DFT results

Task: estimate the PBEsol ΔSCF on r2SCAN+rVV10 geometries result for an O atom (in C5MoO5; bonded to C) of the adsorbed product of the step Mo(CO)6 → Mo(CO)5* + CO on α-cristobalite SiO2(101) with 4.9 single silanols per nm² (coverage 0.61 per nm²) (remark: its lab check passed, but had no case like this; the product may have lower forms).
Answer: O 1s binding energy (referenced to the vacuum level of the adsorbate-free surface, calibrated to one measured line) 538.04 eV and O 1s chemical shift referenced to the substrate's own O 1s line 0.10 eV